Simulation summary

When a Zn atom (neighbours O at 1.98, 2.03 and 2.09 Å; H at 1.71 Å; nearest metal Zn at 3.02 Å; 1.71 Å from the defect) at an O vacancy holding one H (charge -1; as H on metal; the missing O was bonded to 1 In, 1 Ga and 1 Zn; nearest metals Zn at 1.8 Å, In at 2.4 Å, Ga at 2.8 Å, In at 2.9 Å and Zn at 3.0 Å) in reduced-density amorphous InGaZnO4 (ρ = 5.53 g cm⁻³) is calculated with r²SCAN ΔSCF (remark: not checked against measurements; a learned potential made the glass; metals trap two of the electrons, and in HSE06 such forms are almost never as stable as charge +1; includes a lasting rearrangement of the glass; without the cell's charged background, about 0.2 eV higher per unit of positive charge), the Zn 2p chemical shift in binding energy, referenced to the average of all Zn sites in the defect-free film is 0.38 eV.